Calculated properties

Formula & System & Functional & Remark & Initial mean ICOHP of intact Ga–N backbonds, surface Ga later bonded to 1 added F [eV] & Back-bond strength as mean ICOHP after modification, intact Ga–N bonds of surface Ga bonded to 1 added F [eV] \\
\hline
F-for-OH exchanged GaN(10-10) at 1.0 per nm², with one OH on each top Ga and one H on each top N before the exchange & A = 0.99 nm² per surface cell & r²SCAN+rVV10 & from a provisional projection & -5.52 & -5.68 \\